First-principles data

The etch step (*O)2SiF2 + H2O(g) → (*O)SiF2(OH) + *OH (H2O breaking the Si-O back bond; once the site has reacted with 1 HF) on α-quartz SiO$_2$(10$\bar{1}$0) with 7.6 × 10¹⁴ vicinal silanols cm⁻² (cell area 1.31 nm²) was studied in r²SCAN+rVV10 (remark: this method missed its lab check on barriers; a higher saddle may lie on the way), where its activation energy from the adsorbed state equals 1.31 eV, its barrier height relative to the separated reactants equals 0.55 eV and its backward barrier equals 1.01 eV. Within RPBE//r²SCAN+rVV10, the reaction O-H* + Hf(NEtMe)4 → O-Hf(NEtMe)3* + HNEtMe (first ligand exchange) on Cl-treated α-Al$_2$O$_3$(0001) with 5.1 terminal Cl and 5.1 μ-OH per nm² (1.37 nm² supercell) (remark: r2SCAN+rVV10 missed its lab check on barriers; other bonds change too) is found to have an E$_a$, largest rise from a local minimum to a saddle point of 3.03 eV, a transition state energy with respect to the isolated reactants of 3.43 eV and a reverse activation energy from an intermediate of 4.60 eV. Within HSE06-D3(BJ)//r²SCAN+rVV10 with a ωB97M-V cluster correction, the reaction Ga-N-H* + BCl3 → Ga-N-BCl2* + HCl (next cycle's ligand exchange; following N-H* + GaMe3 → N-GaMe2* + CH4 and then N-GaMe2* + NH3 → N-GaMe(NH2)* + CH4 and then N-GaMe(NH2)* + NH3 → N-Ga(NH2)2* + CH4; the grafted Ga is bonded to one N and one NH2 of the surface) on β-Si$_3$N$_4$(0001) (NH$_2$: 6.0/nm², NH: 6.0/nm²) (cell area 1.50 nm²) (remark: r2SCAN+rVV10 missed its lab check on barriers) is found to have an activation energy from the adsorbed state of 0.93 eV, an E$_{TS}$ relative to the separated reactants of -1.35 eV, a transition-state energy relative to the adsorbed products of 0.06 eV and an overall E$_a$ (max. rise from any state to a later state, incl. desorption) of 1.49 eV. The reaction P(SiH3)3(g) + Cl* → P(SiH3)2* + SiH3Cl(g) (exchange with a surface group; the two bonds swap partners) at a surface Si atom on Cl-terminated Si(001)-(2×1) (cell area 2.36 nm²) was studied in HSE06-D3(BJ)//r²SCAN+rVV10 with a CCSD(T) cluster correction (remark: not checked against measurements), where its activation energy from the adsorbed state equals 1.37 eV, its E$_{TS}$ relative to the separated reactants equals 0.96 eV and its transition-state energy relative to the adsorbed products equals 0.89 eV. The etch step (*Ge)2GeF2 + F(g) → (*Ge)GeF3 + *Ge• (F• breaking the Ge-Ge back bond; once the site has reacted with 1 F2) on Ge(100)-(2×1), with one F on each dimer atom (1.28 nm² cell) was studied in RPBE//r²SCAN+rVV10 (remark: r2SCAN+rVV10 missed its lab check on barriers; a barrierless path may exist; any barrier to the etchant's arrival is left out; its electronic state is in doubt; no saddle was found; semilocal DFT tends to lower or remove radicals' barriers), where its E$_{TS}$ − E$_{IS}$ equals 0.17 eV and its overall activation energy, taken as the largest climb from any state to a later one equals 0.17 eV.